DFT results

| formula | space group | theory | computed band-gap energy [eV] |
|---|---|---|---|
| Cs4NaGaO4 | I222 | r2SCAN | 3.1 |